First-principles data

reaction Ir(cyclo[CH2CH2CHCHCH2CHCHCH])(EtCp)* → Ir(EtCp)* + cyclo[CH2CH2CHCHCH2CHCHCH]* on Al/Ir-terminated IrAl(110) by rev-vdW-DF2 → r(Ir···C) of the scissile bond in the transition structure 2.55 angstrom, ν_imag of the transition state (magnitude, slab frozen) 45 1/cm, net charge on the adsorbate at the saddle point (Bader partitioning) -0.82 e, zero-point vibrational energy correction to the forward reaction barrier 0.05 eV
reaction Ir(EtCp)* → Ir* + (EtCp)* on Ir(111) by rev-vdW-DF2 (remark: the saddle has no imaginary mode on a rigid slab; DFT didn't follow the whole path) → r(Ir···C) of the scissile bond in the transition structure 2.42 angstrom, net charge on the adsorbate at the saddle point (Bader partitioning) -0.20 e, zero-point vibrational energy correction to the forward reaction barrier -0.09 eV
decomposition of Ir(CH2CCH2)* to Ir* + CH2CCH2* over silicon-terminated IrSi(011) (indexed with b < a < c) by rev-vdW-DF2 (remark: DFT didn't follow the whole path) → r(Ir···C) of the scissile bond in the transition structure 3.44 angstrom, ν_imag of the transition state (magnitude, slab frozen) 88 1/cm, net charge on the adsorbate at the saddle point (Bader partitioning) -2.23 e, zero-point vibrational energy correction to the forward reaction barrier -0.03 eV